Simulation summary

With r²SCAN with independent particles and HSE06's gap, at long wavelengths, we obtain for triclinic Al6Au5HgMg11LiO24 in P-1 a zero-frequency birefringence at the independent-particle level of 0.253 and an independent-particle refractive index in the long-wavelength limit of 2.22.

Calculations on tetragonal NbTiBaRbO6 in P4mm with r²SCAN+rVV10 with independent particles and HSE06's gap, at long wavelengths yield a zero-frequency birefringence at the independent-particle level of 0.076 and an independent-particle refractive index in the long-wavelength limit of 2.23.

Calculations on trigonal GaAsHI in P3m1 with r²SCAN with independent particles and HSE06's gap, at long wavelengths yield a zero-frequency birefringence at the independent-particle level of 0.186 and an independent-particle refractive index in the long-wavelength limit of 2.51.

With r²SCAN+U with independent particles and r²SCAN+U's gap, at long wavelengths, we obtain for Sr2CuTaO6 in C2/m a zero-frequency birefringence at the independent-particle level of 0.031 and an independent-particle refractive index in the long-wavelength limit of 2.86.